Simulation summary

HSE06 hybrid DFT predicts that Cs₂K₂NiO₄ in Cm, No. 8 has a largest spin moment on one atom of 1.013 μB and an energy of mixing from Cs4NiO4 and K4NiO4 in the C2/m structure of 23.99 meV/atom. HSE12 gives a (11-20) film of LaZrPd2Sb2 (about 9 Å thick (on the ordered crystal's own axes), with Gd for the outermost La) a largest spin moment on one atom of 7.242 μB. r2SCAN meta-GGA predicts that a Re-on-Sn substitution in Ca₂SnO₄ in Pbam, No. 55 (1 in 4) (remark: doubtful) has a largest spin moment on one atom of 1.742 μB. DFT-LDA predicts that a N-on-O substitution (site 6 of 8) in SnO₂ in P1, No. 1 (6.25% N) (remark: doubtful: differences from other cells or methods may come from unequal k-meshes, smearings or other settings) has a largest spin moment on one atom of 0.985 μB.